Relaxed structures from a DFT study of these cases:
- the Σ3 (112)[1-10] symmetric tilt grain boundary in CsCl-type NiAl; pulled along its normal at 0 K with the lateral lattice held, 44-site bicrystal 4.0 Å across at its narrowest with boundaries 13 Å apart
- a perfect crystal of CsCl-type NiAl; pulled normal to (112) at 0 K with the lateral lattice held and no shear, in its smallest cell

They can include metastable forms, forms that only their symmetry keeps from distorting, and reference structures, such as a clean host or a free molecule. Many lattices were held, and may come from another functional. Learned potentials proposed many of the starting structures, and made any amorphous part.

A periodic cell (22 Al and 22 Ni atoms), relaxed in RPBE with the lattice held, which leaves a tensile stress of 11.6 GPa along z:
44
Lattice="4.1241 0 0 0 5.051 0 0 0 28.0113" pbc="T T T"
Al 3.092 1.033 0.001
Ni 3.091 3.574 -0.003
Ni 1.03 0.169 1.379
Al 1.03 2.716 1.403
Ni 3.092 1.825 2.509
Al 3.092 4.357 2.596
Al 1.03 0.945 3.843
Ni 1.03 3.481 3.867
Ni 3.092 0.055 5.146
Al 3.092 2.581 5.095
Ni 1.029 1.702 6.35
Al 1.03 4.222 6.377
Al 3.092 0.816 7.629
Ni 3.092 3.336 7.656
Al 1.03 2.457 8.911
Ni 1.03 4.983 8.86
Ni 3.092 1.557 10.139
Al 3.092 4.093 10.164
Al 1.03 0.68 11.41
Ni 1.03 3.212 11.497
Al 3.092 2.322 12.603
Ni 3.092 4.869 12.629
Ni 1.03 1.463 14.008
Al 1.03 4.004 14.005
Al 3.092 2.322 15.41
Ni 3.091 4.869 15.382
Ni 1.029 3.212 16.512
Al 1.03 0.68 16.602
Al 3.092 4.092 17.847
Ni 3.093 1.557 17.875
Al 1.03 2.457 19.1
Ni 1.03 4.982 19.152
Al 3.092 0.816 20.383
Ni 3.092 3.336 20.353
Al 1.03 4.221 21.634
Ni 1.03 1.702 21.664
Ni 3.092 0.054 22.866
Al 3.092 2.579 22.917
Ni 1.03 3.479 24.142
Al 1.03 0.944 24.17
Al 3.092 4.356 25.415
Ni 3.092 1.824 25.505
Ni 1.03 0.168 26.635
Al 1.03 2.714 26.607

A periodic cell (22 Al and 22 Ni atoms), relaxed in RPBE with the lattice held, which leaves a tensile stress of 15.8 GPa along z:
44
Lattice="4.1241 0 0 0 5.051 0 0 0 28.8041" pbc="T T T"
Al 3.09 1.116 0.001
Ni 3.09 3.661 0.001
Ni 1.028 0.254 1.43
Al 1.028 2.797 1.44
Ni 3.09 1.893 2.568
Al 3.09 4.424 2.681
Al 1.028 0.995 3.953
Ni 1.028 3.528 3.969
Al 3.09 2.608 5.236
Ni 3.09 0.081 5.31
Ni 1.028 1.707 6.533
Al 1.028 4.228 6.555
Al 3.09 0.815 7.847
Ni 3.089 3.336 7.869
Ni 1.027 4.962 9.092
Al 1.027 2.435 9.167
Ni 3.089 1.514 10.432
Al 3.089 4.048 10.45
Al 1.027 0.618 11.722
Ni 1.028 3.149 11.835
Al 3.09 2.244 12.963
Ni 3.09 4.788 12.974
Ni 1.028 1.38 14.404
Al 1.027 3.924 14.403
Al 3.089 2.244 15.843
Ni 3.089 4.787 15.833
Ni 1.027 3.15 16.968
Al 1.027 0.618 17.084
Ni 3.089 1.514 18.376
Al 3.089 4.048 18.355
Al 1.027 2.434 19.638
Ni 1.027 4.961 19.715
Ni 3.089 3.334 20.934
Al 3.089 0.813 20.958
Ni 1.027 1.705 22.271
Al 1.027 4.227 22.25
Ni 3.089 0.079 23.496
Al 3.089 2.607 23.569
Ni 1.028 3.526 24.836
Al 1.027 0.993 24.853
Al 3.089 4.423 26.125
Ni 3.09 1.891 26.238
Ni 1.026 0.252 27.376
Al 1.027 2.796 27.365

A periodic cell (22 Al and 22 Ni atoms), relaxed in RPBE with the lattice held, which leaves a tensile stress of 18.7 GPa along z:
44
Lattice="4.1241 0 0 0 5.051 0 0 0 29.5968" pbc="T T T"
Al 3.086 1.223 0.001
Ni 1.024 0.36 1.511
Al 1.024 2.899 1.465
Ni 3.086 1.982 2.643
Al 3.086 4.513 2.76
Ni 1.024 3.595 4.022
Al 1.024 1.061 4.081
Al 3.086 2.647 5.371
Ni 3.086 0.118 5.486
Al 1.025 4.236 6.719
Ni 1.025 1.71 6.764
Ni 3.088 3.335 8.031
Al 3.087 0.809 8.078
Ni 1.026 4.926 9.31
Al 1.025 2.397 9.424
Al 3.087 3.985 10.715
Ni 3.088 1.449 10.778
Al 1.025 0.532 12.039
Ni 1.025 3.064 12.15
Al 3.088 2.147 13.331
Ni 3.087 4.685 13.289
Ni 1.026 1.275 14.809
Al 1.026 3.821 14.795
Al 3.088 2.152 16.27
Ni 3.087 4.69 16.306
Ni 1.027 3.069 17.444
Al 1.026 0.537 17.559
Ni 3.088 1.453 18.827
Al 3.088 3.988 18.878
Al 1.026 2.401 20.173
Ni 1.026 4.928 20.282
Al 3.087 0.809 21.517
Ni 3.089 3.335 21.563
Ni 1.025 1.712 22.834
Al 1.025 4.238 22.875
Ni 3.088 0.118 24.108
Al 3.087 2.647 24.222
Al 1.025 1.057 25.515
Ni 1.025 3.591 25.567
Al 3.087 4.507 26.836
Ni 3.086 1.975 26.949
Ni 1.025 0.352 28.09
Al 1.025 2.891 28.123
Ni 3.086 3.768 29.583

A periodic cell (22 Al and 22 Ni atoms), relaxed in RPBE with the lattice held, which leaves a tensile stress of 20.4 GPa along z:
44
Lattice="4.1241 0 0 0 5.051 0 0 0 30.3896" pbc="T T T"
Al 3.086 1.313 0.002
Al 1.023 2.98 1.482
Ni 1.024 0.449 1.629
Ni 3.086 2.051 2.742
Al 3.085 4.583 2.834
Ni 1.023 3.642 4.028
Al 1.023 1.106 4.229
Al 3.085 2.685 5.502
Ni 3.085 0.158 5.685
Al 1.023 4.239 6.879
Ni 1.023 1.705 7.024
Ni 3.085 3.334 8.165
Al 3.085 0.8 8.314
Ni 1.023 4.878 9.503
Al 1.024 2.35 9.693
Al 3.086 3.931 10.963
Ni 3.085 1.394 11.166
Al 1.024 0.455 12.361
Ni 1.024 2.986 12.449
Ni 3.086 4.588 13.562
Al 3.086 2.057 13.714
Ni 1.022 1.187 15.244
Al 1.022 3.731 15.187
Al 3.085 2.076 16.698
Ni 3.085 4.607 16.814
Ni 1.022 3.001 17.934
Al 1.023 0.47 18.037
Ni 3.084 1.409 19.251
Al 3.086 3.944 19.421
Al 1.024 2.366 20.705
Ni 1.025 4.894 20.875
Al 3.087 0.805 22.079
Ni 3.087 3.338 22.209
Ni 1.025 1.71 23.372
Al 1.025 4.243 23.503
Ni 3.087 0.155 24.703
Al 3.087 2.683 24.879
Al 1.025 1.103 26.159
Ni 1.024 3.64 26.337
Al 3.086 4.578 27.547
Ni 3.087 2.046 27.644
Ni 1.024 0.441 28.764
Al 1.025 2.972 28.887
Ni 3.085 3.858 30.355

A periodic cell (22 Al and 22 Ni atoms), relaxed in RPBE with the lattice held, which leaves a tensile stress of 19.0 GPa along z:
44
Lattice="4.1241 0 0 0 5.051 0 0 0 30.5878" pbc="T T T"
Al 3.086 1.155 0.23
Al 1.023 2.947 1.553
Ni 1.023 0.411 1.795
Ni 3.085 2.002 2.842
Al 3.085 4.531 2.964
Ni 1.023 3.599 4.131
Al 1.023 1.068 4.322
Al 3.085 2.653 5.566
Ni 3.086 0.126 5.731
Al 1.024 4.214 6.913
Ni 1.025 1.684 7.041
Ni 3.086 3.311 8.214
Al 3.086 0.783 8.328
Ni 1.024 4.867 9.492
Al 1.024 2.339 9.695
Al 3.087 3.936 10.915
Ni 3.087 1.412 11.157
Al 1.025 0.461 12.284
Ni 1.025 2.988 12.439
Ni 3.088 4.567 13.429
Al 3.087 2.033 13.751
Al 1.026 3.897 15.035
Ni 1.026 1.355 15.579
Ni 3.088 4.855 16.686
Al 3.088 2.301 16.771
Ni 1.026 3.361 17.6
Al 1.026 0.779 18.218
Al 3.088 4.033 19.266
Ni 3.089 1.469 19.846
Al 1.027 2.485 20.852
Ni 1.027 5.017 20.861
Ni 3.089 3.51 21.811
Al 3.089 0.941 22.433
Al 1.027 4.144 23.486
Ni 1.027 1.579 24.1
Ni 3.089 0.059 25.025
Al 3.089 2.593 25.079
Ni 1.027 3.607 26.091
Al 1.026 1.045 26.632
Al 3.088 4.322 27.7
Ni 3.088 1.75 28.27
Al 1.026 2.79 29.125
Ni 1.026 0.232 29.189
Ni 3.088 3.705 30.365

A periodic cell (1 Al and 1 Ni atoms), relaxed in r2SCAN with the lattice held, which leaves a tensile stress of 0.2 GPa along z:
2
Lattice="0 -1.6524 2.3368 2.0238 1.6524 1.1684 -2.0238 1.6524 1.1684" pbc="T T T"
Ni 0 0 0
Al 0 0.826 2.337

A periodic cell (1 Al and 1 Ni atoms), relaxed in r2SCAN with the lattice held, which leaves a tensile stress of 9.1 GPa along z:
2
Lattice="0 -1.6524 2.407 2.0238 1.6524 1.2035 -2.0238 1.6524 1.2035" pbc="T T T"
Ni 0 0 0
Al 0 0.826 2.407

A periodic cell (1 Al and 1 Ni atoms), relaxed in r2SCAN with the lattice held, which leaves a tensile stress of 15.7 GPa along z:
2
Lattice="0 -1.6524 2.4771 2.0238 1.6524 1.2385 -2.0238 1.6524 1.2385" pbc="T T T"
Ni 0 0 0
Al 0 0.826 2.477

A periodic cell (1 Al and 1 Ni atoms), relaxed in r2SCAN with the lattice held, which leaves a tensile stress of 20.5 GPa along z:
2
Lattice="0 -1.6524 2.5472 2.0238 1.6524 1.2736 -2.0238 1.6524 1.2736" pbc="T T T"
Ni 0 0 0
Al 0 0.826 2.547

A periodic cell (1 Al and 1 Ni atoms), relaxed in r2SCAN with the lattice held, which leaves a tensile stress of 24.0 GPa along z:
2
Lattice="0 -1.6524 2.6173 2.0238 1.6524 1.3086 -2.0238 1.6524 1.3086" pbc="T T T"
Ni 0 0 0
Al 0 0.826 2.617

A periodic cell (1 Al and 1 Ni atoms), relaxed in r2SCAN with the lattice held, which leaves a tensile stress of 26.5 GPa along z:
2
Lattice="0 -1.6524 2.6874 2.0238 1.6524 1.3437 -2.0238 1.6524 1.3437" pbc="T T T"
Ni 0 0 0
Al 0 0.826 2.687

A periodic cell (1 Al and 1 Ni atoms), relaxed in r2SCAN with the lattice held, which leaves a tensile stress of 28.3 GPa along z:
2
Lattice="0 -1.6524 2.7575 2.0238 1.6524 1.3787 -2.0238 1.6524 1.3787" pbc="T T T"
Ni 0 0 0
Al 0 0.826 2.757

A periodic cell (1 Al and 1 Ni atoms), relaxed in r2SCAN with the lattice held, which leaves a tensile stress of 29.3 GPa along z:
2
Lattice="0 -1.6524 2.8276 2.0238 1.6524 1.4138 -2.0238 1.6524 1.4138" pbc="T T T"
Ni 0 0 0
Al 0 0.826 2.828

A periodic cell (1 Al and 1 Ni atoms), relaxed in r2SCAN with the lattice held, which leaves a tensile stress of 29.8 GPa along z:
2
Lattice="0 -1.6524 2.8977 2.0238 1.6524 1.4488 -2.0238 1.6524 1.4488" pbc="T T T"
Ni 0 0 0
Al 0 0.826 2.898

A periodic cell (1 Al and 1 Ni atoms), relaxed in r2SCAN with the lattice held, which leaves a tensile stress of 29.7 GPa along z:
2
Lattice="0 -1.6524 2.9678 2.0238 1.6524 1.4839 -2.0238 1.6524 1.4839" pbc="T T T"
Ni 0 0 0
Al 0 0.826 2.968

A periodic cell (1 Al and 1 Ni atoms), relaxed in r2SCAN with the lattice held, which leaves a tensile stress of 29.4 GPa along z:
2
Lattice="0 -1.6524 3.0379 2.0238 1.6524 1.519 -2.0238 1.6524 1.519" pbc="T T T"
Ni 0 0 0
Al 0 0.826 3.038

A periodic cell (1 Al and 1 Ni atoms), relaxed in r2SCAN with the lattice held, which leaves a tensile stress of 29.0 GPa along z:
2
Lattice="0 -1.6524 3.108 2.0238 1.6524 1.554 -2.0238 1.6524 1.554" pbc="T T T"
Ni 0 0 0
Al 0 0.826 3.108

A periodic cell (1 Al and 1 Ni atoms), relaxed in r2SCAN with the lattice held, which leaves a tensile stress of 29.8 GPa along z:
2
Lattice="0 -1.6524 2.9503 2.0238 1.6524 1.4751 -2.0238 1.6524 1.4751" pbc="T T T"
Ni 0 0 0
Al 0 0.826 2.95

A periodic cell (1 Al and 1 Ni atoms), relaxed in PBEsol with the lattice held, which leaves a tensile stress of 0.1 GPa along z:
2
Lattice="0 -1.6529 2.3375 2.0244 1.6529 1.1688 -2.0244 1.6529 1.1688" pbc="T T T"
Ni 0 0 0
Al 0 0.826 2.338

A periodic cell (1 Al and 1 Ni atoms), relaxed in PBEsol with the lattice held, which leaves a tensile stress of 8.6 GPa along z:
2
Lattice="0 -1.6529 2.4077 2.0244 1.6529 1.2038 -2.0244 1.6529 1.2038" pbc="T T T"
Ni 0 0 0
Al 0 0.826 2.408

A periodic cell (1 Al and 1 Ni atoms), relaxed in PBEsol with the lattice held, which leaves a tensile stress of 14.9 GPa along z:
2
Lattice="0 -1.6529 2.4778 2.0244 1.6529 1.2389 -2.0244 1.6529 1.2389" pbc="T T T"
Ni 0 0 0
Al 0 0.826 2.478

A periodic cell (1 Al and 1 Ni atoms), relaxed in PBEsol with the lattice held, which leaves a tensile stress of 19.5 GPa along z:
2
Lattice="0 -1.6529 2.5479 2.0244 1.6529 1.274 -2.0244 1.6529 1.274" pbc="T T T"
Ni 0 0 0
Al 0 0.826 2.548

A periodic cell (1 Al and 1 Ni atoms), relaxed in PBEsol with the lattice held, which leaves a tensile stress of 22.8 GPa along z:
2
Lattice="0 -1.6529 2.6181 2.0244 1.6529 1.309 -2.0244 1.6529 1.309" pbc="T T T"
Ni 0 0 0
Al 0 0.826 2.618

A periodic cell (1 Al and 1 Ni atoms), relaxed in PBEsol with the lattice held, which leaves a tensile stress of 25.2 GPa along z:
2
Lattice="0 -1.6529 2.6882 2.0244 1.6529 1.3441 -2.0244 1.6529 1.3441" pbc="T T T"
Ni 0 0 0
Al 0 0.826 2.688

A periodic cell (1 Al and 1 Ni atoms), relaxed in PBEsol with the lattice held, which leaves a tensile stress of 26.8 GPa along z:
2
Lattice="0 -1.6529 2.7583 2.0244 1.6529 1.3792 -2.0244 1.6529 1.3792" pbc="T T T"
Ni 0 0 0
Al 0 0.826 2.758

A periodic cell (1 Al and 1 Ni atoms), relaxed in PBEsol with the lattice held, which leaves a tensile stress of 27.7 GPa along z:
2
Lattice="0 -1.6529 2.8284 2.0244 1.6529 1.4142 -2.0244 1.6529 1.4142" pbc="T T T"
Ni 0 0 0
Al 0 0.826 2.828

A periodic cell (1 Al and 1 Ni atoms), relaxed in PBEsol with the lattice held, which leaves a tensile stress of 28.0 GPa along z:
2
Lattice="0 -1.6529 2.8986 2.0244 1.6529 1.4493 -2.0244 1.6529 1.4493" pbc="T T T"
Ni 0 0 0
Al 0 0.826 2.899

A periodic cell (1 Al and 1 Ni atoms), relaxed in PBEsol with the lattice held, which leaves a tensile stress of 28.1 GPa along z:
2
Lattice="0 -1.6529 2.9687 2.0244 1.6529 1.4843 -2.0244 1.6529 1.4843" pbc="T T T"
Ni 0 0 0
Al 0 0.826 2.969

A periodic cell (1 Al and 1 Ni atoms), relaxed in PBEsol with the lattice held, which leaves a tensile stress of 27.9 GPa along z:
2
Lattice="0 -1.6529 3.0388 2.0244 1.6529 1.5194 -2.0244 1.6529 1.5194" pbc="T T T"
Ni 0 0 0
Al 0 0.826 3.039

A periodic cell (1 Al and 1 Ni atoms), relaxed in PBEsol with the lattice held, which leaves a tensile stress of 27.6 GPa along z:
2
Lattice="0 -1.6529 3.1089 2.0244 1.6529 1.5545 -2.0244 1.6529 1.5545" pbc="T T T"
Ni 0 0 0
Al 0 0.826 3.109

A periodic cell (1 Al and 1 Ni atoms), relaxed in PBEsol with the lattice held, which leaves a tensile stress of 27.2 GPa along z:
2
Lattice="0 -1.6529 3.1791 2.0244 1.6529 1.5895 -2.0244 1.6529 1.5895" pbc="T T T"
Ni 0 0 0
Al 0 0.826 3.179

A periodic cell (1 Al and 1 Ni atoms), relaxed in PBEsol with the lattice held, which leaves a tensile stress of 28.0 GPa along z:
2
Lattice="0 -1.6529 2.9862 2.0244 1.6529 1.4931 -2.0244 1.6529 1.4931" pbc="T T T"
Ni 0 0 0
Al 0 0.826 2.986

A periodic cell (1 Al and 1 Ni atoms), relaxed in RPBE with the lattice held, which leaves a tensile stress of 0.2 GPa along z:
2
Lattice="0 -1.6837 2.381 2.062 1.6837 1.1905 -2.062 1.6837 1.1905" pbc="T T T"
Ni 0 0 0
Al 0 0.842 2.381

A periodic cell (1 Al and 1 Ni atoms), relaxed in RPBE with the lattice held, which leaves a tensile stress of 7.5 GPa along z:
2
Lattice="0 -1.6837 2.4525 2.062 1.6837 1.2262 -2.062 1.6837 1.2262" pbc="T T T"
Ni 0 0 0
Al 0 0.842 2.452

A periodic cell (1 Al and 1 Ni atoms), relaxed in RPBE with the lattice held, which leaves a tensile stress of 12.9 GPa along z:
2
Lattice="0 -1.6837 2.5239 2.062 1.6837 1.262 -2.062 1.6837 1.262" pbc="T T T"
Ni 0 0 0
Al 0 0.842 2.524

A periodic cell (1 Al and 1 Ni atoms), relaxed in RPBE with the lattice held, which leaves a tensile stress of 16.8 GPa along z:
2
Lattice="0 -1.6837 2.5953 2.062 1.6837 1.2977 -2.062 1.6837 1.2977" pbc="T T T"
Ni 0 0 0
Al 0 0.842 2.595

A periodic cell (1 Al and 1 Ni atoms), relaxed in RPBE with the lattice held, which leaves a tensile stress of 19.6 GPa along z:
2
Lattice="0 -1.6837 2.6668 2.062 1.6837 1.3334 -2.062 1.6837 1.3334" pbc="T T T"
Ni 0 0 0
Al 0 0.842 2.667

A periodic cell (1 Al and 1 Ni atoms), relaxed in RPBE with the lattice held, which leaves a tensile stress of 21.5 GPa along z:
2
Lattice="0 -1.6837 2.7382 2.062 1.6837 1.3691 -2.062 1.6837 1.3691" pbc="T T T"
Ni 0 0 0
Al 0 0.842 2.738

A periodic cell (1 Al and 1 Ni atoms), relaxed in RPBE with the lattice held, which leaves a tensile stress of 22.8 GPa along z:
2
Lattice="0 -1.6837 2.8096 2.062 1.6837 1.4048 -2.062 1.6837 1.4048" pbc="T T T"
Ni 0 0 0
Al 0 0.842 2.81

A periodic cell (1 Al and 1 Ni atoms), relaxed in RPBE with the lattice held, which leaves a tensile stress of 23.5 GPa along z:
2
Lattice="0 -1.6837 2.8811 2.062 1.6837 1.4405 -2.062 1.6837 1.4405" pbc="T T T"
Ni 0 0 0
Al 0 0.842 2.881

A periodic cell (1 Al and 1 Ni atoms), relaxed in RPBE with the lattice held, which leaves a tensile stress of 23.6 GPa along z:
2
Lattice="0 -1.6837 3.0239 2.062 1.6837 1.512 -2.062 1.6837 1.512" pbc="T T T"
Ni 0 0 0
Al 0 0.842 3.024

A periodic cell (1 Al and 1 Ni atoms), relaxed in RPBE with the lattice held, which leaves a tensile stress of 23.4 GPa along z:
2
Lattice="0 -1.6837 3.0954 2.062 1.6837 1.5477 -2.062 1.6837 1.5477" pbc="T T T"
Ni 0 0 0
Al 0 0.842 3.095

A periodic cell (1 Al and 1 Ni atoms), relaxed in RPBE with the lattice held, which leaves a tensile stress of 23.1 GPa along z:
2
Lattice="0 -1.6837 3.1668 2.062 1.6837 1.5834 -2.062 1.6837 1.5834" pbc="T T T"
Ni 0 0 0
Al 0 0.842 3.167

A periodic cell (1 Al and 1 Ni atoms), relaxed in RPBE with the lattice held, which leaves a tensile stress of 23.7 GPa along z:
2
Lattice="0 -1.6837 2.9703 2.062 1.6837 1.4852 -2.062 1.6837 1.4852" pbc="T T T"
Ni 0 0 0
Al 0 0.842 2.97
